{"formula": "decomposition of Hf(N(CH3)2)2* to Hf(N(CH3)2)* and N(CH3)2* on the Hf/N-terminated (100) surface of HfN", "xc": "optB88-vdW//rev-vdW-DF2", "remark": "this method puts whole depositions too far uphill; the program warned about an electronic state", "ΔE of reaction with adsorbates at infinite separation [eV]": 1.25}
{"formula": "PCl3 adsorbed on Si(100)-(2×1), with one OH and one H on each dimer, and every OH on the same side of the row", "case": "coverage 0.85 per nm², reacted: split into PCl2 (on Si) and Cl (on Si), 1 P-Cl bond opened", "xc": "rev-vdW-DF2//r2SCAN+rVV10", "remark": "not checked against measurements; other products may be lower", "reaction energy for chemisorption from the gas, with reaction at the surface (negative = exothermic) [eV]": -1.05}
{"formula": "amorphous Al2O3 with 7.2 OH per 100 Å² of surface", "case": "reaction MoOCl4 → MoOCl3* + Cl*, supercell area of 1.11 nm²", "xc": "optB88-vdW//r2SCAN+rVV10", "remark": "not checked against measurements; one patch of a glass that a learned potential made; the slab has a lower form", "final-state energy with products adsorbed, relative to reactants at infinite separation [eV]": -1.27}
{"formula": "α-quartz SiO2", "sg": "P3221", "case": "Ga on Si's site next to P on Si's site, charge -1, spin 1/2, about C1 symmetry, nucleus: O with 1 Si at 1.61 Å and 1 P at 1.69 Å, 1.69 Å from the atom with the most spin", "xc": "r2SCAN on HSE06 geometries", "remark": "this charge is never the stable one", "¹⁷O nuclear quadrupole coupling e²Qq/h [MHz]": -5.85, "Voronoi spin population of the atom [electrons]": 0.174}